At the r²SCAN level, Hf_Zr (site 1 of 3) in rhombohedral Zr₆NbC₇ (zirconium niobium carbide) (R3̄m) (1 in 18) shows a substitution energy of -0.15 eV.
At the DD-r²SCANH level, Sb_As in trigonal As2 Ba1 O8 Pt1 (P3̄) (1 in 6) shows a theoretical largest gap near EF of 4.846 eV and a theoretical HOMO-LUMO energy gap ΔEHL of 4.846 eV.
At the GGA-PBEsol level, monoclinic ZnSb₂ (zinc antimonide) (P2₁/c) shows a theoretical smallest direct gap of 0.322 eV.
At the HSE level, neutral Ga_Sb (next to 4 Ga) in orthorhombic InGa₃Sb₄ (indium gallium antimonide) (Pmm2) (32-atom cell, from the pure elements) (remark: doubtful: it includes the strain energy of another functional's geometry) shows a formation energy E_f of 1.80 eV.
At the r²SCAN+D3(BJ)-ATM level, the (11-20) surface of KLuO2 (R-3m) (5.0 Å film) shows a specific surface energy of 1.59 J m-2.
According to PET-OMat-S (machine-learned potential), Ag14MnAu (P-1) has a Voigt–Reuss–Hill shear modulus of 22.87 GPa, a modulus of elasticity (Hill average) of 63.11 GPa, a highest Γ-point phonon frequency of the simulation cell of 162.9 1/cm, an energy relative to the composition-weighted average of Ag₇Au and Ag₇Mn in their C2/m forms of -8.874 meV per atom, a VRH Poisson's ratio of 0.380 and a longitudinal wave speed cL in a polycrystal of 3.381 km s⁻¹.
At the GGA-PBEsol level, a (100)-oriented surface of tetragonal As2 Ga1 In2 Sb1 (I4̄m2) (8.6 Å film) shows a theoretical band gap Eg of 0.52 eV.
According to HSE, tetragonal Ta-Rh-Pd compound Ta₅Rh₄Pd (P4/mmm) (remark: doubtful: it includes the strain energy of another functional's geometry) has a ΔEf of -0.56 eV/atom.